Computed values

## D023-ZrGa₃
DFT-r2SCAN results
density of states N(E) averaged over approximately EF ± 0.2 eV: 0.235 states/eV per atom

## Cs₃SrPb₂Cl₉ (#164)
AM05 results
remark: doubtful: it includes the strain energy of another functional's geometry
E_form: -1.7 eV/atom

## MgZnO2 (R-3m), (11-20) surface, 4.5 Å film
DFT-PBEsol results
IP: 4.3 eV

## rock-salt HfN (#225), (001) facet, t_film = 11.3 Å
DFT-PBE results
E_vac − EF: 2.3 eV
experiment: HfN (Fm-3m): work function = 3.7 eV